DFT results

Ti2GeSi in Amm2, #38 | AM05 | average DOS within approximately ±0.4 eV of the Fermi level 0.723 states/eV per atom